Simulation summary

Task: estimate the r²SCAN result for FeRhSe4 in P21/c.
Answer: Fe 3d projected DOS at the Fermi level (states/eV per Fe atom) 0.54, Rh 4d projected DOS at the Fermi level (states/eV per Rh atom) 0.32 and Se 4p projected DOS at the Fermi level (states/eV per Se atom) 0.13

Q: What does HSE06 give for Te2S3Cl in P-1?
A: The calculated min. direct gap is 1.84 eV, the calculated band gap in the presence of spin-orbit coupling is 1.67 eV and the calculated direct gap E_g,dir with spin-orbit coupling included is 1.81 eV.